First-principles data

Compound & Space group & Case & Functional & Remark & Specific surface energy [J m-2] \\
\hline
CaY2Te3 & P-3m1 & (11-20) surface, 8.7 Å film & SevenNet-0 (machine-learned potential) & - & 0.37 \\
(1 0 0)-oriented Cr8 N1 surface & No. 136 & slab thickness = 4.1 Å & hybrid DFT (HSE06) & doubtful: it includes the strain energy of another functional's geometry & 3.46 \\
(1 0 0)-oriented Al1 Cu1 Pd2 surface & No. 139 & slab thickness = 8.0 Å & MS0 & doubtful: it includes the strain energy of another functional's geometry & 1.82 \\
(1 1 0)-oriented Au2 Br1 Cs3 surface & No. 123 & slab thickness = 5.9 Å & hybrid DFT (HSE06) & - & 0.12 \\
(1 0 0)-oriented Ga1 Pt2 Si1 Y1 surface & No. 129 & slab thickness = 6.2 Å & BEEF-vdW & doubtful: it includes the strain energy of another functional's geometry & 1.29 \\
(1 0 0)-oriented Mg7 Sn1 surface & No. 139 & slab thickness = 11.2 Å & hybrid DFT (HSE06) & doubtful: it includes the strain energy of another functional's geometry & 0.73 \\
(112̄0)-oriented Cu2 Mg1 Pd1 Sc4 surface & No. 166 & slab thickness = 11.7 Å & DFT (LDA) & doubtful: it includes the strain energy of another functional's geometry & 1.51 \\
(112̄0)-oriented Ac1 O6 Sc1 Te1 surface & No. 149 & slab thickness = 5.4 Å & DFT (PBEsol) & - & 1.10 \\
(1 1 0)-oriented Cu1 Pd3 Pt2 surface & No. 123 & slab thickness = 3.9 Å & PET-MAD-S 1.6 (machine-learned potential) & - & 1.90 \\
(0 0 1)-oriented Au4 La1 surface & No. 139 & slab thickness = 9.7 Å & HISS & doubtful: it includes the strain energy of another functional's geometry & 0.84 \\
(112̄0)-oriented Mo3 Nb4 V2 surface & No. 164 & slab thickness = 9.0 Å & SevenNet-0 (machine-learned potential) & - & 2.46 \\
(1 0 0)-oriented calcium hexafluorotitanate surface & No. 12 & slab thickness = 12.3 Å & r2SCAN+rVV10 & - & 0.38 \\
(1 1 0)-oriented Ga2 Ni5 Pt2 surface & No. 12 & slab thickness = 13.5 Å & DFT (PBEsol) & - & 2.31 \\
Hf8Al & I4/mmm & (101) surface, 7.8 Å film & DFT (PBEsol) & - & 2.12 \\
Au4ZnGe & Fddd & (100) surface, 9.4 Å film & hybrid DFT (HSE06) & doubtful: it includes the strain energy of another functional's geometry & 0.45 \\
Fe5CoNi4 & P4/m & (101) surface, 8.9 Å film & r2SCAN+rVV10 & doubtful: it includes the strain energy of another functional's geometry & 3.01 \\
IrRhGe4 & I41/amd & (110) surface, 8.3 Å film & HSE12+SOC & doubtful: it includes the strain energy of another functional's geometry & 1.19 \\
(0 1 0)-oriented Cu1 La1 O3 surface & No. 40 & slab thickness = 6.3 Å & r2SCAN+rVV10 & - & 1.21 \\
(1 0 0)-oriented silver aluminate surface & No. 33 & slab thickness = 8.0 Å & r2SCAN+D3(BJ)-ATM & - & 1.41 \\
(112̄0)-oriented Ga1 N1 Ti2 surface & No. 160 & slab thickness = 8.9 Å & DFT (LDA) & doubtful: it includes the strain energy of another functional's geometry & 2.47 \\
(1 0 0)-oriented ordered Cd₀.₆Zn₀.₄S₀.₆Te₀.₄ surface & No. 119 & slab thickness = 4.2 Å & N12 & doubtful: it includes the strain energy of another functional's geometry & 0.17 \\
(0 1 0)-oriented Mo2 Pt1 Ti3 surface & No. 65 & slab thickness = 6.6 Å & DFT (r2SCAN) & - & 2.26 \\
(101̄0)-oriented Bi2 Sc6 Zn1 surface & No. 189 & slab thickness = 20.2 Å & DFT (LDA) & doubtful: it includes the strain energy of another functional's geometry & 1.15 \\
HfPt2Cu & Pmmn & (001) surface, 9.6 Å film & DFT (LDA) & doubtful: it includes the strain energy of another functional's geometry & 2.08 \\